Computed values

When an O atom (bonded to 3 Zr at 2.03 to 2.22 Å; 1.6 Å from the defect's centre; 1.9 Å into the amorphous ZrO2 from the interface) at an O vacancy (charge +2; 2.8 Å into the amorphous ZrO2 from the interface) in a stack of amorphous SiO2 with an amorphous ZrO2 overlayer is calculated with PBEsol ΔSCF on HSE06 geometries (remark: atoms' shifts narrowly missed their lab check; one small model of the interface; includes a wider rearrangement of the stack; atoms move off their sites), the O 1s core-level shift with respect to the mean binding energy in the interior of a-ZrO2 without the defect is 0.44 eV, the O 1s initial-state shift with respect to the average binding energy in the interior of the amorphous ZrO2 without the defect is 0.43 eV and the screening contribution to the O 1s binding-energy shift with respect to the average inside the a-ZrO2 without the defect is 0.01 eV.

When a Ga atom (neighbours O at 1.83, 1.84 and 1.87 Å; nearest metal Ga at 2.71 Å; 1.72 Å from the defect) with the most spin in its sphere at an O vacancy (charge +1; the missing O was bonded to 2 Ga and 1 Zn; nearest metals Ga at 1.7 Å, Ga at 1.7 Å, Zn at 2.1 Å, Zn at 3.6 Å and Zn at 3.8 Å) in a-GaZnO (Ga:Zn = 2:1) is calculated with LAK on r²SCAN geometries (remark: not checked against measurements; a learned potential made the glass; the isotropic part lacks core polarization; this form is never the stable one in HSE06), the Fermi contact term of the ⁶⁹Ga nucleus is 1221 MHz, the ⁶⁹Ga principal HFCC (smallest in magnitude) is 1158 MHz, the intermediate-magnitude ⁶⁹Ga A-tensor principal component is 1161 MHz and the principal ⁶⁹Ga HFCC (largest in magnitude) is 1344 MHz.

When HNMe2 adsorbed on α-cristobalite SiO2(101) with 4.9 Si-H per nm² (coverage 0.61 per nm², intact) is calculated with r²SCAN+rVV10, the sum of the net atomic Bader charges over the adsorbate is 0.06 e and the change in vacuum level on adsorption is -0.51 eV.

We ran PBE0-D3(BJ)//ωB97X-D3(BJ) on electron-impact ionization of the gaseous pyridine adduct of Co(CO)2(NO) with loss of neutral pyridine, giving Co(CO)2(NO)⁺ and 2 electrons (py: pyridine) (remark: not checked against measurements) and found that its thermodynamic threshold energy at 0 K is 8.69 eV.

We ran HSE06 on the Al-vacancy pair (Al_Zn–V_In) in monoclinic indium gallium zinc oxide (InGaZnO4) [P2/m] (cation-ordered structure, In site coordinated by 6 O, average distance 2.19 Å, total magnetic moment 1 μB for q = -1 and 0 μB for q = -2) and found that its (1-/2-) CTL above the VBM is 1.28 eV and its (1-/2-) CTL below the CBM is 1.74 eV.

When Al on Si's site next to P on Si's site in HfSiO4 [I41/amd] (charge +1, spin 1/2, about Cs symmetry, nucleus: Al with 4 O at 1.70 to 1.81 Å, part of the defect, 1.81 Å from the atom with the most spin) is calculated with PBEsol on HSE06 geometries (remark: the sign means little, as η is near 1), the ²⁷Al C_Q is 10.7 MHz.

We ran PBE0-D3(BJ)/SMD//B3LYP-D4 on Ge–Ge bond scission in Ge(GeH3)2(OH)-GeH3 (Ge cluster model) by aqueous HF2⁻ in the presence of NH4⁺ (3 extra explicit H2O, [preassociated etchant] = 1 M, direct route, no adduct) (remark: this method missed its lab check; the change with temperature is unreliable; ωB97M-V's barriers for Ge and SiGe are far above those from measured etch rates) and found that its common logarithm of the transition-state theory (TST) rate per bond per second with 1 molar pre-associated etchant at 80 °C is -8.0.

When an In atom (neighbours O at 2.04, 2.09, 2.09 and 2.10 Å; nearest metal Zn at 3.18 Å) in amorphous phase of In-Ga-Zn-O with 2:1:2 cation stoichiometry (undefected host, quenched structure no. 5) is calculated with HSE06 ΔSCF on r²SCAN geometries (remark: not checked against measurements; a learned potential made the glass), the In 3d binding energy relative to the average for indium in the defect-free film is 0.51 eV.